## hydrogen interstitial (H_i) in amorphous In-Si oxide with In:Si = 14:1
HSE06 + transition-state theory with r²SCAN prefactors results
remark: a learned potential made the glass; the activation energy is too high, to judge by measurements on In-Ga-Zn oxides
σ<sub>Ea</sub> of the defect diffusion coefficient over samples, charge +1, 100 to 400 °C: 0.12 eV

## oxygen vacancy in amorphous In–Zn–O (In:Zn = 1:2)
HSE06 (relaxed in HSE06) + transition-state theory with r²SCAN prefactors results
remark: a learned potential made the glass; not checked against measurements
σ<sub>Ea</sub> of the defect diffusion coefficient over samples, charge +2, 100 to 400 °C: 0.14 eV